First-principles data

We ran GW (G₀W₀@PBE) on Li2PbHfSe4 (Pmm2) (at 1 GPa) and found that its computed minimum direct band gap is 1.224 eV.

When CdZnTe2 (P3m1) is calculated with mBJ, the hole effective mass (harmonic mean over directions) is 0.373 mₑ.

We ran DFT-r2SCAN on B<sub>4</sub>CeNi<sub>6</sub>Y (P6/mmm, No. 191) and found that its electronic density of states near the Fermi level (within about 0.4 eV) is 0.710 states/eV per atom, its spin polarization near the Fermi level is 23.19 % and its largest local spin magnetic moment μ<sub>spin</sub> is 0.664 μ_B.

As measured, unstrained CsCl (CsCl type, Pm-3m) has a band gap of 8.3 eV (mostly low-temperature values). We ran B3PW91 on alpha-CsCl (Pm-3m) (+1.5% biaxial strain in the (111) plane) and found that its computed minimum direct band gap is 7.013 eV.

We ran DFT-r2SCAN on La<sub>3</sub>Sn (Pm-3m, No. 221) and found that its computed energy gap is 0.00 eV.

We ran DFT-r2SCAN on B<sub>3</sub>O<sub>6</sub>Y (Ibam, No. 72) ((100) in-plane biaxial strain of +1.2%) and found that its conduction-band effective mass is 1.03 mₑ.

We ran DFT (LDA) on YAlN2 (R-3m) and found that its volume is 11.0 Å^3/atom.

We ran DFT-PBEsol on Al<sub>3</sub>AsNSb (P3m1, No. 156) and found that its crystal density is 4.037 g cm⁻³, its mean distance to the closest neighbouring atom is 2.234 Å, its lattice constant a is 3.790 Å and its cell length c is 19.28 Å.

We ran DFT-PBE on Al<sub>6</sub>Co (I4/mmm, No. 139) and found that its volume is 15.0 Å^3/atom.

In the lab, unstrained Mo5Si3 (hexagonal, P63/mcm) shows a = 7.271, c = 4.992 Å (stabilized by carbon) and a density of 8.17 g/cm³ (stabilized by carbon). We ran DFT-r2SCAN on Mo5Si3 (P63/mcm) (-1% uniaxial strain along [0001]) and found that its lattice constant a is 7.290 Å, its cell length c is 4.993 Å, its crystal density is 8.151 g cm⁻³, its mean distance to the closest neighbouring atom is 2.506 Å, its shortest Mo–neighbor distance in the first coordination shell is 2.496 Å and its first-shell Mo bond distance (max.) is 3.088 Å.

We ran DFT-PBE on NbO<sub>8</sub>Ru<sub>3</sub> (Cmmm, No. 65) and found that its electronic density of states near the Fermi level (within about 0.4 eV) is 0.539 states/eV per atom.

We ran SevenNet-l3i5 (machine-learned potential) on HfMnO<sub>3</sub> (R3c, No. 161) ((0001)-plane biaxial strain: +1.5%, cell clamped out of plane) and found that its energy difference ΔE with respect to the unstrained lattice is 6.969 meV per atom and its direction-averaged in-plane stress σ<sub>ip</sub> (positive for tension) is 5.870 GPa.

We ran DFT-PBEsol on BaPd2Sb2 (P4/mmm) (+2% biaxial strain in the (001) plane) (remark: without LO-TO splitting) and found that its highest Γ-point phonon frequency is 180 cm^-1.

We ran DFT-PBE on Fe<sub>4</sub>NbSc (P-6m2, No. 187) (under 5 GPa) and found that its dilatation ΔV/V is -3.105 %.

We ran optB88-vdW on BiKO<sub>6</sub>Zr<sub>2</sub> (Pmm2, No. 25) (under 7.5 GPa) and found that its computed energy gap is 3.62 eV.

When Fe2Co3Ni3 (P4mm) (-2.25% uniaxial strain along [110]) is calculated with vdW-DF-cx, the net magnetic moment μ is 1.43 Bohr magnetons per atom.

When BrCsGeI<sub>2</sub> (Pmmm, No. 47) ((001) in-plane biaxial strain of +1.6%) is calculated with SevenNet-0 (machine-learned potential), the volume is 41.5 Å^3/atom.

We ran DFT-PBE on GeSe<sub>4</sub>Sn (Cmmm, No. 65) and found that its formation energy is -0.03 eV atom⁻¹.

When Ta<sub>2</sub>Zr (Fmmm, No. 69) is calculated with PET-OMAD-S (machine-learned potential), the volume is 18.8 Å^3/atom.

We ran rVV10 on WMo3Se2Te6 (P3m1) and found that its volume is 25.2 Å^3/atom.

When TiNbN2 (P4/mmm) (+0.5% uniaxial strain along [001]) is calculated with DFT-PBEsol, the lattice constant a is 3.039 Å, the cell length c is 4.317 Å, the crystal density is 7.028 g cm⁻³, the mean distance to the closest neighbouring atom is 2.149 Å, the shortest Nb–neighbor distance in the first coordination shell is 2.149 Å and the first-shell Nb bond distance (max.) is 2.159 Å.

We ran DFT-PBEsol on NbO<sub>2</sub> (I4<sub>1</sub>/a, No. 88) ((001) in-plane biaxial strain of +1.5%) and found that its volume is 11.7 Å^3/atom.

When Mo2S3Te (P3m1) (-4.5% biaxial strain in the (0001) plane) is calculated with PBE+D3(BJ) (remark: doubtful: the gap is so narrow that the bands may be inverted), the conduction-band effective mass is 0.47 mₑ.

When Co<sub>4</sub>Fe<sub>2</sub>MnNi<sub>5</sub> (Pmm2, No. 25) is calculated with MACE-MPA-0 (machine-learned potential), the bulk modulus is 178 GPa.

We ran HSEsol on Cl<sub>3</sub>Cs<sub>2</sub>Fe<sub>2</sub>I<sub>3</sub> (Cm, No. 8) and found that its net magnetic moment μ is 0.80 Bohr magnetons per atom.

We ran DFT-HSE06 on BiGaO<sub>3</sub> (P6<sub>3</sub>/mmc, No. 194) and found that its computed minimum direct band gap is 2.978 eV.

When Cd<sub>7</sub>SeTe<sub>6</sub> (R-3m, No. 166) is calculated with DFT-PBE, the formation energy is -0.30 eV atom⁻¹.

We ran PET-MAD-S 1.6 (machine-learned potential) on CdPb<sub>3</sub>STe<sub>3</sub> (Pmm2, No. 25) and found that its lowest optical-branch frequency at the BZ center (negative for an imaginary mode) is -27.79 cm^-1.

When LiMoN2 (R3m) (+2% biaxial strain in the (10-10) plane) is calculated with SevenNet-l3i5 (machine-learned potential), the volume is 10.2 Å^3/atom.

We ran SCAN on O<sub>4</sub>SiSn (C2, No. 5) (under 12 GPa) and found that its computed energy gap is 2.52 eV.

When Ga8Se5S3 (P3m1) (+1% biaxial strain in the (0001) plane) is calculated with r²SCAN+D3(BJ), the out-of-plane strain ε<sub>⊥</sub> for the (0001) orientation is -0.535 %.

We ran DFT-PBEsol on PTaO4 (Cmmm) and found that its first-shell O bond distance (max.) is 1.766 Å.